Calculated properties

formula & symmetry & theory & remark & hole conductivity effective mass (directional harmonic mean) [m₀] \\
\hline
LuTaO$_{4}$ & P$\bar{4}$m2, #115 & LDA & doubtful & 1.263 \\